Compound, Symmetry, System, Method, Nearest B–Al separation [Å], Nearest B–Ti separation [Å], off-centre distance of boron from the closest ideal aluminum site (vacated) [Å]
hexagonal Ti2AlN, P63/mmc, "boron trapped by the titanium vacancy, 4 Al and 5 Ti around B, after a single Al atom has migrated from its regular site to one normally occupied by Ti", r²SCAN, 2.46, 2.53, 0.67